First-principles data

r2SCAN gives L12 Pt3Pb (Pm-3m) a magnetic moment of 0.00 μB/atom.
r2SCAN predicts that cubic Nd-W compound Nd63W (Fm-3m, No. 225) (remark: 4f moments left out; the magnetic order is undecided) has a magnetic moment of 0.00 μB/atom.
r2SCAN gives cubic SrPd3B (strontium palladium boride) (Pm-3m, No. 221) a magnetic moment of 0.00 μB/atom.
r2SCAN gives monoclinic Mg16Cr7N24S (Pm, No. 6) (remark: the magnetic order is undecided) a magnetic moment of 0.17 μB/atom.